Task: estimate the HISS result for a free-standing 2D crystal of Ag2HfCl6.
Answer: ionization potential 8.5 eV